formula, symmetry, case, theory, result
(100) SrPd2GaSn surface, No. 129, thickness t = 6.9 Å, LDA, electron work function 3.52 eV
(110) BeCdO2 surface, No. 122, thickness t = 8.2 Å, HSE03, IP 6.53 eV
Ti4SiBi2, -, "slab cut parallel to the (101) plane, ~9 Å thick, indexed on the ordered crystal's axes, outermost Ti replaced by Zr", PBEsol, electron work function 3.57 eV
Zr3Ta2Ti3Si8, No. 6, "neutral tantalum monovacancy (site 2 of 2), 32-site supercell, all Δμ = 0 relative to the elemental phases", r²SCAN+D3(BJ), formation energy 2.50 eV